Calculated properties

ZnCd2SSe2 (Cm, no. 8), +1% biaxial strain in the (100) plane by Stillinger-Weber (force field) -> elastic strain energy 1.770 meV/atom, average in-plane stress (tensile positive) 1.136 GPa
ZrHfSiGeO8 (I-4, no. 82), +3.38% shear strain between [110] and [001] by PET-OMAD-S (machine-learned potential) -> elastic strain energy 2.706 meV/atom, stress in shear 2.524 GPa
NiPdGe2 (Pmn21, no. 31), +1% uniaxial strain along [100] by PET-MAD-S 1.6 (machine-learned potential) -> elastic strain energy 0.318 meV/atom, longitudinal stress in uniaxial tension (+) or compression (−) 0.695 GPa
ZnHgSeTe (R3m, no. 160), -3% biaxial strain in the (10-10) plane by Stillinger-Weber (force field) -> elastic strain energy 13.60 meV/atom, average in-plane stress (tensile positive) -2.715 GPa
Cd4YPO4 (P4/mmm, no. 123), +2.4% biaxial strain in the (001) plane, other dimensions held by rev-vdW-DF2 (remark: doubtful: it includes the strain energy of another functional's geometry) -> elastic strain energy 20.43 meV/atom
In12CuAg2Au (Pmm2, no. 25), +0.8% biaxial strain in the (100) plane by GGA-PBEsol (remark: doubtful) -> elastic strain energy 0.559 meV/atom
wurtzite GaP, +2% biaxial strain in the (0001) plane by PBE+D2 -> elastic strain energy 9.808 meV/atom, average in-plane stress (tensile positive) 3.798 GPa
ordered W0.5Mo0.5O3 (P4cc, no. 103), -0.5% biaxial strain in the (100) plane by GGA-PBE -> elastic strain energy 0.247 meV/atom, average in-plane stress (tensile positive) -0.596 GPa
Pb2Sn4S3Se3 (P2/m), +1.6% biaxial strain in the (001) plane by GGA-PBE -> elastic strain energy 3.329 meV/atom, average in-plane stress (tensile positive) 1.220 GPa
NbTa2Ti3C6 (P3m1, no. 156), +0.8% biaxial strain in the (0001) plane by PET-MAD-S 1.6 (machine-learned potential) -> elastic strain energy 1.987 meV/atom, average in-plane stress (tensile positive) 3.706 GPa
hexagonal La2O3 (P-3m1, no. 164), -2% uniaxial strain along [1-100] by PET-MAD-S 1.6 (machine-learned potential) -> elastic strain energy 1.422 meV/atom, longitudinal stress in uniaxial tension (+) or compression (−) -1.512 GPa
baddeleyite-type NbNO, +3% uniaxial strain along [001] by PET-MAD-S 1.6 (machine-learned potential) -> elastic strain energy 11.90 meV/atom, longitudinal stress in uniaxial tension (+) or compression (−) 11.55 GPa
HfZr2TiO8 (Pm), -1% uniaxial strain along [001] by PET-MAD-S 1.6 (machine-learned potential) -> elastic strain energy 0.141 meV/atom, longitudinal stress in uniaxial tension (+) or compression (−) -0.362 GPa
HgCdSSe (P3m1, no. 156), -1% biaxial strain in the (0001) plane by optB88-vdW -> elastic strain energy 1.373 meV/atom, average in-plane stress (tensile positive) -0.771 GPa
SnSiGe2 (P63mc), +1.6% biaxial strain in the (0001) plane by MACE-MPA-0 (machine-learned potential) -> elastic strain energy 4.829 meV/atom, average in-plane stress (tensile positive) 1.837 GPa
Hf2ZrTiS8 (P2/m), +3.38% shear strain between [010] and [001] by DFT-LDA -> elastic strain energy 1.224 meV/atom, stress in shear 0.573 GPa